Computed values

YNi6Ge6 [P6/mmm], (10-11) surface, 3.8 Å film by r2SCAN+rVV10 (remark: doubtful: it includes the strain energy of another functional's geometry) => γ_surf 1.57 J/m²
SrNiCu2Ga4 [R-3m], (10-10) surface, 5.9 Å film by HSE (remark: doubtful: it includes the strain energy of another functional's geometry) => γ_surf 1.08 J/m²
(0 0 1)-oriented MgCo4Ge6 surface [I-42m, tetragonal], 12.9 Å thick film by GGA-PBEsol => γ_surf 1.56 J/m²
(0 1 0)-oriented ScMoB2 surface [Amm2, orthorhombic], 6.5 Å thick film by rev-vdW-DF2 (remark: doubtful: it includes the strain energy of another functional's geometry) => γ_surf 3.34 J/m²